Computed values

Q: What does r²SCAN give for Ag₃Au₂La₄ [P-3m1, no. 164]?
A: The La 5d partial density of states at the Fermi level per eV per La atom is 0.99, the La 4f partial density of states at the Fermi level per eV per La atom is 0.14, the Ag 4d partial density of states at the Fermi level per eV per Ag atom is 0.048 and the Au 5d partial density of states at the Fermi level per eV per Au atom is 0.070.

Q: What does r2SCAN+rVV10 give for Ca₂CuSb₂ [Cmc2₁, no. 36]?
A: The Ca 3d partial density of states at the Fermi level per eV per Ca atom is 0.25, the Cu 3d partial density of states at the Fermi level per eV per Cu atom is 0.33, the Sb 5s partial density of states at the Fermi level per eV per Sb atom is 0.011 and the Sb 5p partial density of states at the Fermi level per eV per Sb atom is 0.80.

Q: What does r²SCAN give for Rh2MnAl [Fm-3m]?
A: The Rh 4d partial density of states at the Fermi level per eV per Rh atom is 0.64, the Mn 3d partial density of states at the Fermi level per eV per Mn atom is 0.29 and the Al 3p partial density of states at the Fermi level per eV per Al atom is 0.14.

Task: estimate the r²SCAN result for NiGe (nickel germanide) [P6₃/mmc, no. 194].
Answer: Ni 3d partial density of states at the Fermi level per eV per Ni atom 0.46, Ge 4s partial density of states at the Fermi level per eV per Ge atom 0.048 and Ge 4p partial density of states at the Fermi level per eV per Ge atom 0.34

Q: What does r²SCAN give for TiFe14Ga [Cmmm]?
A: The Ti 3d partial density of states at the Fermi level per eV per Ti atom is 0.35, the Fe 3d partial density of states at the Fermi level per eV per Fe atom is 0.49, the Ga 4s partial density of states at the Fermi level per eV per Ga atom is 0.032 and the Ga 4p partial density of states at the Fermi level per eV per Ga atom is 0.34.

Q: What does r²SCAN give for GaIr₂Mg₈ [C2/m, no. 12]?
A: The Ir 5d partial density of states at the Fermi level per eV per Ir atom is 0.37, the Ga 4s partial density of states at the Fermi level per eV per Ga atom is 0.044 and the Ga 4p partial density of states at the Fermi level per eV per Ga atom is 0.49.

Q: What does r²SCAN give for C₂HfTe₂Zr₃ [P3m1, no. 156]?
A: The Hf 5d partial density of states at the Fermi level per eV per Hf atom is 0.29, the Zr 4d partial density of states at the Fermi level per eV per Zr atom is 0.36, the C 2p partial density of states at the Fermi level per eV per C atom is 0.039, the Te 5s partial density of states at the Fermi level per eV per Te atom is 0.006 and the Te 5p partial density of states at the Fermi level per eV per Te atom is 0.045.

Q: What does r²SCAN give for MoW₆ [R-3, no. 148]?
A: The W 5d partial density of states at the Fermi level per eV per W atom is 0.33 and the Mo 4d partial density of states at the Fermi level per eV per Mo atom is 0.42.

Task: estimate the r²SCAN result for Ir₄La₃Sc₇ [C2/m, no. 12].
Answer: La 5d partial density of states at the Fermi level per eV per La atom 1.12, La 4f partial density of states at the Fermi level per eV per La atom 0.093, Sc 3d partial density of states at the Fermi level per eV per Sc atom 0.96 and Ir 5d partial density of states at the Fermi level per eV per Ir atom 0.18

Task: estimate the r²SCAN result for Ba₂In₇Si [P-4m2, no. 115].
Answer: Ba 5d partial density of states at the Fermi level per eV per Ba atom 0.17, In 5s partial density of states at the Fermi level per eV per In atom 0.037, In 5p partial density of states at the Fermi level per eV per In atom 0.18 and Si 3p partial density of states at the Fermi level per eV per Si atom 0.33

Q: What does r²SCAN give for La₂PdSn₃ [Pmm2, no. 25]?
A: The La 5d partial density of states at the Fermi level per eV per La atom is 0.53, the La 4f partial density of states at the Fermi level per eV per La atom is 0.059, the Pd 4d partial density of states at the Fermi level per eV per Pd atom is 0.10, the Sn 5s partial density of states at the Fermi level per eV per Sn atom is 0.038 and the Sn 5p partial density of states at the Fermi level per eV per Sn atom is 0.16.

Q: What does r2SCAN+rVV10 give for Ag2GaTeSe4 [P1]?
A: The Ag 4d partial density of states at the Fermi level per eV per Ag atom is 0.19, the Ga 4s partial density of states at the Fermi level per eV per Ga atom is 0.019, the Ga 4p partial density of states at the Fermi level per eV per Ga atom is 0.049, the Te 5s partial density of states at the Fermi level per eV per Te atom is 0.019, the Te 5p partial density of states at the Fermi level per eV per Te atom is 0.86 and the Se 4p partial density of states at the Fermi level per eV per Se atom is 0.42.

Task: estimate the r²SCAN result for CFeMgY₂ [P4/mmm, no. 123].
Answer: Y 4d partial density of states at the Fermi level per eV per Y atom 0.92, Fe 3d partial density of states at the Fermi level per eV per Fe atom 0.69 and C 2p partial density of states at the Fermi level per eV per C atom 0.12

Q: What does r²SCAN give for AuSc₆Zn₅ [Cmmm, no. 65]?
A: The Sc 3d partial density of states at the Fermi level per eV per Sc atom is 1.02, the Au 5d partial density of states at the Fermi level per eV per Au atom is 0.073 and the Zn 3d partial density of states at the Fermi level per eV per Zn atom is 0.017.

Task: estimate the r²SCAN result for YZrCo8B2 [Cmmm].
Answer: Y 4d partial density of states at the Fermi level per eV per Y atom 0.32, Zr 4d partial density of states at the Fermi level per eV per Zr atom 0.52, Co 3d partial density of states at the Fermi level per eV per Co atom 0.95 and B 2p partial density of states at the Fermi level per eV per B atom 0.22

Task: estimate the r2SCAN+rVV10 result for Bi10Se3 [R-3m].
Answer: Bi 6s partial density of states at the Fermi level per eV per Bi atom 0.007, Bi 6p partial density of states at the Fermi level per eV per Bi atom 0.074 and Se 4p partial density of states at the Fermi level per eV per Se atom 0.025